Computed values

| Compound | System | Functional | Remark | Result |
|---|---|---|---|---|
| gas-phase ion-pair formation e⁻ + ZrCp(OH) → ZrCp⁺ + OH⁻ + e⁻ | - | CCSD(T)//ωB97X-D3(BJ) | not checked against measurements | thermochemical threshold energy at 0 K 9.46 eV |
| clean Cu(111) | reaction Ru(EtCp)2 → C14H17Ru* + H* (by C-H scission; Ru(EtCp)2 = bis(ethylcyclopentadienyl)ruthenium) at a full inhibitor layer of acetylacetone (enol) (bound by Hacac → C5H7O2* + ½ H2; 2.7 per nm²), 1.48 nm² slab cell, gas phase at 10 Pa | transition-state theory on rev-vdW-DF2//r²SCAN+rVV10 | not checked against measurements; an unconfirmed saddle; the inhibitors move aside, over an unknown barrier; with estimated vibrations | Arrhenius activation energy of the reaction from the adsorbed state (250 °C) 1.76 eV; log10 of the rate constant of the reaction from the adsorbed state in s⁻¹ (250 °C) -3.1; log10 of the reverse rate constant in s⁻¹ (250 °C) 8.3; log10 of the reaction probability per collision (250 °C) -16.5 |
| Al(CH3)* on Mo(111) | 1.2 nm² surface supercell | RPBE//rev-vdW-DF2 | not checked against measurements | mean formation energy per adsorbate (0.8 per nm², against Al(s), CH4(g) and H2(g)) -0.68 eV; mean formation energy per adsorbate (2.5 per nm², against Al(s), CH4(g) and H2(g)) -0.74 eV; mean formation energy per adsorbate (4.2 per nm², against Al(s), CH4(g) and H2(g)) -0.67 eV; mean formation energy per adsorbate (5.8 per nm², against Al(s), CH4(g) and H2(g)) -0.53 eV; mean formation energy per adsorbate (6.7 per nm², against Al(s), CH4(g) and H2(g)) -0.54 eV; mean formation energy per adsorbate (8.3 per nm², against Al(s), CH4(g) and H2(g)) -0.33 eV |
| the gas-phase dissociation SeH(iPr) → SeH + iPr | - | CCSD(T)//ωB97X-D3(BJ) | not checked against measurements | bond dissociation energy at 0 K 2.59 eV |